{"compound": "Ba2SrCa", "space_group": "Cmm2", "method": "r2SCAN+SOC", "remark": "doubtful", "average electron speed at the Fermi level [10⁵ m/s]": 2.297}
{"compound": "intermetallic La2PtAu", "space_group": "Amm2, #38", "method": "PET-MAD-S 1.6 (machine-learned potential)", "bulk modulus [GPa]": 70}
{"compound": "intermetallic V5Pt", "space_group": "Cmmm, #65", "system": "keeping the V5Ni lattice", "method": "DFT-LDA", "N(E) within ~0.2 eV of E_F [states/eV per atom]": 0.821}
{"compound": "intermetallic TaMnRh2", "space_group": "P4/mmm, #123", "method": "PBEsol+SOC", "N(E) within ~0.2 eV of E_F [states/eV per atom]": 0.821, "maximum site-projected spin moment [Bohr magnetons]": 2.318, "max. abs. orbital moment on a single atom [Bohr magnetons]": 0.025}
{"compound": "sodium strontium lead chloride Na2SrPbCl6", "space_group": "R3, #146", "method": "TASK", "electron effective mass [mₑ]": 2.30}
{"compound": "intermetallic Mo6IrPt", "space_group": "Pm-3, #200", "method": "GGA-PBEsol", "bulk modulus [GPa]": 299}
{"compound": "barium strontium lead telluride Ba2SrPbTe4", "space_group": "P2/m, #10", "method": "MS2", "cell volume per atom [Å^3/atom]": 39.5}
{"compound": "Mg2Nb2Zr", "space_group": "I4/mmm", "method": "PET-OMAD-S (machine-learned potential)", "lowest q = 0 optical phonon frequency ν_opt (minus sign if imaginary) [cm-1]": 64.67}